| Compound | System | Functional | Remark | Result |
|---|---|---|---|---|
| a Ga vacancy near the interface of Al2O3 on GaN(0001) | 4.2 Å into the GaN from interface 2, the N face, (000-1), of GaN against Al2O3, at a site bonded to 4 N | HISS | one site in one model; a metastable level in HSE06; the defect moves or rebonds away from this site; includes a wider rearrangement of the stack; not converged with the cell's size; a broken-symmetry spin state; the same calculation in HSE06 missed its lab check | energy of the +2/+1 transition level relative to the valence-band edge of GaN 1.03 eV |
| N vacancy close to the SiO2/GaN interface for the two polar orientations of GaN | 3.9 Å into the GaN from interface 1, the Ga face, (0001), of GaN against SiO2, at a site bonded to 4 Ga | HISS | one site in one model; the same calculation in HSE06 missed its lab check | energy of the +1/0 transition level relative to the valence-band edge of GaN 3.40 eV; energy of the 0/-1 transition level relative to the valence-band edge of GaN 3.40 eV |
| N vacancy close to the Si3N4/GaN interface for the two polar orientations of GaN | 5.5 Å into the amorphous Si3N4 from interface 1, the Ga face, (0001), of GaN against Si3N4, at a site bonded to 3 Si | HISS | one site in one model; a metastable level in HSE06; includes a wider rearrangement of the stack; the defect moves or rebonds away from this site; not converged with the cell's size; the same calculation in HSE06 missed its lab check | energy of the 0/-1 transition level relative to the valence-band edge of GaN 2.01 eV |
| interface-adjacent H interstitial at the coherent Al0.25Ga0.75N/GaN(0001) heterointerface | 5.0 Å into the Al0.25Ga0.75N from interface 1, the Ga face, (0001), of GaN against Al0.25Ga0.75N, bonded to 1 Ga + 1 N at charge +1, bonded to 1 Al + 2 Ga at charge -1 | HISS | one site in one model; the same calculation in HSE06 missed its lab check | energy of the +1/-1 transition level relative to the valence-band edge of GaN 3.30 eV |
| N vacancy near the heterointerface of Al0.5Ga0.5N grown pseudomorphically on GaN(0001) | 6.2 Å into the GaN from interface 2, the N face, (000-1), of GaN against Al0.5Ga0.5N, at a site bonded to 4 Ga | HSE06 | one site in one model; a metastable level; this method missed its lab check | energy of the +3/+2 transition level relative to the valence-band edge of GaN 0.50 eV; thermodynamic transition level (+3/+2), energy below the conduction band edge of GaN 2.71 eV; energy of the +3/+2 transition level relative to the valence-band edge of Al0.5Ga0.5N 0.72 eV; thermodynamic transition level (+3/+2), energy below the conduction band edge of Al0.5Ga0.5N 3.42 eV; energy of the +2/+1 transition level relative to the valence-band edge of GaN 0.41 eV; thermodynamic transition level (+2/+1), energy below the conduction band edge of GaN 2.80 eV |